## Al3O3N [No. 166], Si dopant on an Al site (Si_Al), Wyckoff position 9d at (0.5, 0, 0.5), chemical potential limit that minimizes the defect formation energy
r²SCAN with HSE06 band edges results
remark: further charges may be stable
formation energy (charge +1, Fermi level at VBM): -2.33 eV
formation energy (charge -1, Fermi level at VBM): 8.93 eV

## Cu2GeS3 [Imm2], S vacancy, site 4d at 0 0.17 0.26, in the growth that favours it most
r²SCAN with HSE06 band edges results
remark: further charges may be stable
formation energy (charge 0, Fermi level at VBM): 1.10 eV

## AlBeLa3S7 [No. 173], N dopant on a S site (N_S), 6c site (0.08, 0.22, 0.55), most favorable growth conditions for this defect
r²SCAN with HSE06 band edges results
formation energy (charge +1, Fermi level at VBM): 1.75 eV
formation energy (charge -1, Fermi level at VBM): 3.64 eV

## Sr2Sc2B4O11 [No. 2], vacant B site (Va_B), Wyckoff position 2i (0.15, 0.84, 0.9), at the chemical potential limit that most favours the defect
r²SCAN with HSE06 band edges results
formation energy (charge -3, Fermi level at VBM): 11.41 eV